According to HSE06 on r²SCAN+rVV10 geometries, the SnS-type SnGeSSe monolayer with an upper Ge–Se sublayer and a lower Sn–S sublayer (relaxed from a polar initial structure) (remark: not checked against measurements) has a 2D in-plane polarisation of 419 pC/m, an electrostatic potential step ΔV (upper minus lower vacuum) of -0.451 V and a cation effective charge over the full polar displacement of 4.5 e.